Simulation summary

| crystal | symmetry | method | remark | excess enthalpy over a mechanical mixture of Pmm2 Y2Sc3In3N8 and Pmm2 Y2Sc3Al3N8 [meV atom⁻¹] |
|---|---|---|---|---|
| orthorhombic Al2InN8Sc3Y2 | Pmm2, no. 25 | r2SCAN | doubtful: the cell and its end members may not have kept one structure | 13.10 |